First-principles data

hexagonal dizirconium silicide (Zr2Si) (P63/mmc, no. 194) was studied in DFT (LDA) (remark: doubtful: it includes the strain energy of another functional's geometry), where its energy relative to the I4/mcm phase equals 160.7 meV/atom.

Within MACE-MPA-0 (machine-learned potential), TlSe-type InGaSe2 (I4/mcm) (started as I4cm) is found to have an energy relative to the I4/mcm phase of -11.62 meV/atom.

tetragonal cobalt digermanide (CoGe2) (I4/mmm, no. 139) was studied in DFT (LDA) (remark: doubtful: it includes the strain energy of another functional's geometry), where its energy relative to the I4/mcm phase equals 340.7 meV/atom.

tetragonal Al1 In1 Te2 (I4/mcm, no. 140) (C2/c starting geometry) was studied in PET-MAD-S 1.6 (machine-learned potential), where its energy relative to the I4/mcm phase equals 0 meV/atom.